Calculated properties

Task: estimate the DD-PBE0 on HSE06 geometries result for Hf incorporated on the Al sublattice adjacent to Be incorporated on the Al sublattice in 2H-AlN (charge -1, spin 1/2, about C1 symmetry, nucleus: Al with 4 N at 1.87 to 1.92 Å, 2.97 Å from the atom with the most spin) (remark: the isotropic part lacks core polarization).
Answer: a_iso(²⁷Al) 4.07 MHz and ²⁷Al dipolar hyperfine coupling b (A∥ = a_iso + 2b) 6.04 MHz

Q: What does r²SCAN on HSE06 geometries give for interstitial Ta in alpha-Al2O3 [R-3c] (charge -1, spin 1, about C1 symmetry, nucleus: Al with 3 O at 1.78 to 1.90 Å, 2.61 Å from the atom with the most spin) (remark: this charge is never the stable one; the ground state is unsure; the isotropic part lacks core polarization)?
A: The a_iso(²⁷Al) is 50.6 MHz and the ²⁷Al dipolar hyperfine coupling b (A∥ = a_iso + 2b) is 6.89 MHz.